First-principles data

AgLaMgSe3 (space group C2/m, no. 12) | r²SCAN+rVV10 | average volume per atom: 23.6 Å3/atom
CrGa2O5 (space group C2/m, no. 12) | r²SCAN+U | computed electronic band gap: 0.96 eV
MnAgAl2 (space group P4/mmm) | r²SCAN | mass per unit volume: 5.99 g cm⁻³ | formation energy with respect to competing phases: 25 meV per atom | DOS(EF): 0.25 per eV per atom
O3Sr4 (space group I-43m, no. 217) | r²SCAN | net magnetization: 0.00 μB per atom
Nb2VN3 (space group P63/mmc) | r²SCAN | net magnetization: 0.00 μB per atom
O24Sr7V8 (space group Pm-3m, no. 221) | r²SCAN | mass per unit volume: 5.26 g cm⁻³ | formation energy with respect to competing phases: 51 meV per atom | atomization energy per atom: 6.00 eV/atom
HfMn4Nb (space group R3m, no. 160) | r²SCAN | compression modulus: 77 GPa
Ca5Nb3O12 (space group P21/c) | r²SCAN | mass per unit volume: 4.38 g cm⁻³ | formation energy with respect to competing phases: 25 meV per atom | atomization energy per atom: 6.38 eV/atom